Si3H8* → SiH3SiH2SiH2* + H* on CsCl-type RuSi(110), Ru/Si termination, 6.2 CO per nm² precoverage, 0.97 nm² of surface per periodic cell / optB88-vdW//rev-vdW-DF2 (remark: the same calculation in rev-vdW-DF2 missed its lab check on clean surfaces' barriers; it may split as it lands) / activation barrier from the adsorbed reactant: 0.59 eV
reaction cyclo[CH(Si)CHCHCHCH]* → (Cp)* + Si* on Si-terminated Mo5Si3(110) / RPBE//rev-vdW-DF2 / activation barrier from the adsorbed reactant: 0.85 eV
HF* → F* + H* on Al-terminated RuAl(100) with 14.9 F/nm² preadsorbed, 1.07 nm² of surface per periodic cell / r2SCAN+rVV10//rev-vdW-DF2 (remark: the same calculation in rev-vdW-DF2 missed its lab check on clean surfaces' barriers; the surface itself rearranges; the layer rearranges into a higher form than its reference, and a lower one may exist) / activation barrier from the adsorbed reactant: 0.56 eV / reverse activation barrier from the separately adsorbed products: 1.76 eV / energy of the transition state relative to the gas-phase reactant: 0.19 eV
SiH2Cl2* → SiH2Cl* + Cl* on Si-terminated NiSi2(111) with 15.6 Si/nm² preadsorbed, 1.15 nm² of surface per periodic cell / RPBE//rev-vdW-DF2 (remark: the reactant is unbound in this method, so this means little) / activation barrier from the adsorbed reactant: 0.85 eV